First-principles data

diamond cubic Si in Fd3̄m, (B_Si + Ge_Si) complex, charge -1, C3v symmetry, local vibrational mode: the 2nd highest of 2; r2SCAN; ¹¹B→¹⁰B isotope shift of the harmonic frequency for the defect's B atom 23.0 cm-1
step in which adsorbed Ru(CH₂CHCHCH₂) and adsorbed O react to give adsorbed Ru(CH₂CHCCH₂) and adsorbed OH on Ru(101̄5); harmonic transition-state theory on r²SCAN+rVV10//rev-vdW-DF2 (remark: the same calculation in rev-vdW-DF2 missed its lab check on barriers); log10 of the forward rate constant in s⁻¹ at 200 °C, per site at unit coverages -8.8; log10 of the forward rate constant in s⁻¹ at 300 °C, per site at unit coverages -5.0; log10 of the forward rate constant in s⁻¹ at 400 °C, per site at unit coverages -2.3; log10 of the reverse rate constant in s⁻¹ at 300 °C, per site at unit coverages -0.8
Y-substituted Al₀.₆₇Sc₀.₃₃N in the layered hexagonal phase, kept flat, with Y at 2.08% cation-site occupancy, cell and ions relaxed to zero stress, single Al₃₁Sc₁₆YN₄₈ SQS cell; r²SCAN+rVV10; effective coordination number of aluminum 4.6; average first-shell bond length of Al 1.980 Å; effective coordination number of scandium 4.8; average first-shell bond length of Sc 2.112 Å; effective coordination number of yttrium 4.9; average first-shell bond length of Y 2.217 Å
Pb:HfO₂ in the antipolar Pbca phase, 3.12 cation% Pb, with compensating V_O on 1.56% of O sites, cell and ions relaxed to zero stress, single Hf₃₁PbO₆₃ SQS cell; LDA (remark: not checked against measurements); calculated band gap Eg (counting any defect levels) 3.06 eV
wz-AlN with a cation-site Er concentration of 33.3%, 0 GPa, Al₃₂Er₁₆N₄₈ quasirandom supercell, single configuration, one polar domain; LDA (remark: not checked against measurements); second-order elastic constant C11 266 GPa; second-order elastic constant C12 141 GPa; second-order elastic constant C13 130 GPa; second-order elastic constant C33 221 GPa; second-order elastic constant C44 79 GPa
GaAl7N8 in Cm, interstitial Ni, an ordered alloy, in the growth that favours it most, with chemical potentials relative to the elements of -0.66 eV for Ni; r²SCAN with HSE06 band edges (remark: a lower state may be missing; an unsure finite-size correction; not checked against measurements); energy of formation for net charge +4 with the electron chemical potential at the VBM 2.09 eV; energy of formation for net charge +3 with the electron chemical potential at the VBM 1.57 eV
an extra C atom in amorphous Ta2N, in one cell, at the highest saddle of the easiest endless path, with nearby atoms Ta 2.00, Ta 2.03, Ta 2.18, Ta 2.42 Å away; r2SCAN (remark: a learned potential made the glass); atoms-in-molecules (AIM) net charge on the C atom -1.59 e; approximate partial volume of C 3.2 Å^3; maximum host-atom displacement (Ta atom) 0.77 Å
amorphous In-Zn mixed oxide with a molar In-to-Zn ratio of 1:3, Zn atom (neighbours O at 1.89, 1.93, 1.95 and 1.95 Å; nearest metal Zn at 2.73 Å; 4.03 Å from the defect) at interstitial H (charge 0; as H on metal; nearest metals Zn at 1.7 Å, Zn at 2.0 Å, Zn at 2.2 Å, Zn at 2.7 Å and Zn at 2.8 Å); HSE06 on r²SCAN geometries (remark: a learned potential made the glass; the structure isn't a minimum in HSE06; the isotropic part lacks core polarization; this form is never the stable one in HSE06); A_iso(⁶⁷Zn) 3.2 MHz; ⁶⁷Zn hyperfine principal value (smallest in magnitude) 1.7 MHz; ⁶⁷Zn HFC tensor principal value of intermediate magnitude 2.3 MHz; principal value of A(⁶⁷Zn) with the largest magnitude 5.6 MHz
4H-SiC, (Sn_Si + V_Si) complex, at the global minimum of its migration energy profile; PBEsol (remark: a rival form or path lies close; the supercell may bias an open shell's anisotropy; not checked against measurements); minimum principal component of the elastic dipole tensor for q = 0 (positive = expansive) -16.6 eV; P2 (q = 0), elastic dipole tensor eigenvalue with P1 ≤ P2 ≤ P3 (positive for expansion) 0.3 eV; largest eigenvalue of the defect force-dipole tensor at charge 0 (positive when the defect expands the lattice) 10.5 eV
ClF₃ + F⁻ channel of DEA to gaseous ClF₄; r²SCAN-D4//ωB97X-D3(BJ) (remark: not checked against measurements); thermochemical threshold at 0 K -2.13 eV
gaseous CuF(NH2), name: amidofluorocopper; r²SCAN-D4//ωB97X-D3(BJ) (remark: not checked against measurements); vertical ionisation energy (VIE) 10.13 eV
the aqueous conversion of [Fe(C2H6NO)(H2O)4]²⁺ (octahedral, sextet, ligand bound by 1 alcohol O and 1 amine N) to [Fe(C2H7NO)(OH)(H2O)3]²⁺ (octahedral, sextet, ligand bound by 1 alcohol OH and 1 amine N, protonated at coordinated alcohol O), balanced by liquid water; ligand, in any protonation state: ethanolamine; r²SCAN-D4/SMD//B3LYP-D4 with no outer waters (remark: not checked against measurements); standard Gibbs free energy change at 25 °C 6.7 kJ mol⁻¹